crystal; symmetry; system; method; result
V-Cr-Fe compound V4CrFe; No. 123; -; PET-OMat-S (machine-learned potential); volume 12.5 Å³ per atom
magnesium vanadium oxide (Mg2V2O7); No. 2; +1.6% uniaxial strain parallel to [100]; PBEsol; "lowest optical phonon at the zone centre (negative if imaginary) 63.75 cm⁻¹; mean electronic relative permittivity 4.060; long-wavelength refractive index (mean over directions) 2.015"
lithium cadmium zinc antimonide (Li2CdZnSb2); No. 160; -; r2SCAN; energy of formation -0.46 eV per atom
Mg-Ta-Pt compound MgTaPt2; No. 123; -; PBEsol; "lowest optical phonon at the zone centre (negative if imaginary) 90.53 cm⁻¹; resistivity from phonons at 300 K (in the basal plane) 10.05 μΩ cm; resistivity from phonons at 300 K (along c) 7.339 μΩ cm; electron-phonon coupling constant λ 0.247; electrons' mean free path at 300 K 17.15 nm"
beta-Lu2Si2O7; -; -1.5% isotropic strain within the (100) plane; r2SCAN; static permittivity 8.5
silver mercury gallium selenide (AgHg2GaSe4); No. 121; -; TPSSh; volume 27.7 Å³ per atom
tin silicide (SnSi3); No. 63; -; GFN1-xTB (tight binding); volume 24.2 Å³ per atom
V2Ni; Fmmm; -1% biaxial strain in the (010) plane; LDA; "density of states within about 0.2 eV of the Fermi level 0.999 states/eV per atom; mean Fermi velocity 3.344 10⁵ m/s; energy relative to the unstrained cell 2.375 meV/atom; mean in-plane stress, positive in tension -3.484 GPa"
AuSbS2; No. 6; -; r²SCAN+D4; volume 26.5 Å³ per atom
chalcopyrite GaAgS2; -; +2.4% uniaxial strain parallel to [110]; r2SCAN; lowest optical phonon at the zone centre (negative if imaginary) 33.12 cm⁻¹
Mg2Cd3HgS6; P3m1; -; PBEsol; energy of formation -0.83 eV per atom
lithium potassium silver oxide (LiK2AgO2); No. 139; -; HSE12s; computed band gap 3.22 eV